Calculated properties

| Crystal | Symmetry | System | Method | N(E) within ~0.4 eV of E_F [states/eV per atom] |
|---|---|---|---|---|
| TiAl | P6̄m2, No. 187 | tungsten replacing titanium (WTi), on 1 of 18 sublattice sites | r²SCAN | 0.957 |